Simulation summary

[optB88-vdW] cubic Ba6 Pd1 Sr2 (111) (space group Fm3̄m), 7.2-Å-thick slab (remark: doubtful: it includes the strain energy of another functional's geometry): surface energy per unit area = 0.30 J m-2
[EAM (force field)] Mo3Co3Al2 (space group R32), (10-10) surface, 8.0 Å film: surface energy per unit area = 1.65 J m-2
[r²SCAN+SOC] RhPt (space group I41/amd), (110) surface, 9.5 Å film: surface energy per unit area = 2.35 J m-2
[r²SCAN] tetragonal Al1 Co2 Mo1 (110) (space group P4/mmm), 5.7-Å-thick slab: surface energy per unit area = 2.88 J m-2
[DFT-LDA] Cd3Hg2S4Se (space group I-4m2), (100) surface, 8.3 Å film (remark: doubtful: it includes the strain energy of another functional's geometry): surface energy per unit area = 0.42 J m-2
[r²SCAN] HfAuIn (space group P-6m2), (11-20) surface, 11.7 Å film: surface energy per unit area = 1.31 J m-2
[r²SCAN+SOC] tetragonal Pt4 Ru5 (001) (space group I4/mmm), 5.7-Å-thick slab (remark: doubtful: it includes the strain energy of another functional's geometry): surface energy per unit area = 2.83 J m-2
[r²SCAN] NbCo (space group Pnma), (010) surface, 7.9 Å film: surface energy per unit area = 2.71 J m-2
[r²SCAN+SOC] orthorhombic Cd1 K1 Sn1 Te4 Tl1 (010) (space group I222), 12.6-Å-thick slab (remark: doubtful: it includes the strain energy of another functional's geometry): surface energy per unit area = 0.18 J m-2
[r²SCAN+SOC] hexagonal B4 Hf1 Zr1 (112̄0) (space group P6/mmm), 6.3-Å-thick slab (remark: doubtful: it includes the strain energy of another functional's geometry): surface energy per unit area = 3.61 J m-2
[r²SCAN+SOC] hexagonal Hf1 Zr2 (101̄1) (space group P6/mmm), 10.0-Å-thick slab: surface energy per unit area = 1.95 J m-2
[r²SCAN+SOC] trigonal Cu1 Pd2 Sc3 (101̄0) (space group P3̄m1), 11.9-Å-thick slab (remark: doubtful: it includes the strain energy of another functional's geometry): surface energy per unit area = 1.46 J m-2